First-principles data

* reaction Ru(C2H5)Cp(CO)2* → Ru(cyclo[CCHCHCHCH])(C2H5)(CO)2* + H* on Ru(0001) precovered with 7.5 H per nm², slab area 1.59 × 10⁻¹⁴ cm² per cell: harmonic transition-state theory on rev-vdW-DF2 (remark: this method missed its lab check on clean surfaces' barriers; may be too fast, as any rise to the separated fragments isn't counted) log10 of the forward rate constant in s⁻¹ (200 °C) 12.3, log10 of the forward rate constant in s⁻¹ (300 °C) 12.4, log10 of the forward rate constant in s⁻¹ (400 °C) 12.5, log10 of the reaction probability per collision from the gas (300 °C, if the layer doesn't block it) 0.0